| compound | system | method | remark | result |
|---|---|---|---|---|
| low-density amorphous InGaZnO4 (5.53 g/cm³) | O atom (bonded to 3 In; to 4 In without the defect; 2.37 Å from the defect) at an O vacancy holding two H (charge +2; as one H on metal and a hydroxyl; the missing O was bonded to 3 In and 1 Ga; nearest metals Ga at 1.9 Å, In at 2.3 Å, In at 2.4 Å, In at 2.6 Å and In at 3.5 Å) | LAK on r2SCAN geometries | such values missed their lab check; a learned potential made the glass; includes a lasting rearrangement of the glass; the sign means little, as η is near 1 | electric quadrupole coupling constant C_Q of the O-17 nucleus 4.49 MHz |
| low quartz (O2Si) | N_O-C_O pair, charge 0, spin 1/2, about C1 symmetry, nucleus: Si with 3 O at 1.62 to 1.64 Å and 1 C at 1.87 Å, 1.87 Å from the atom with the most spin | HSE06 | - | site spin magnetisation (Voronoi-cell integration) 0.023 electrons; net s-electron spin within the atom's projector augmented-wave sphere -0.003 electrons; integrated d spin density inside the atomic PAW sphere 0.008 electrons |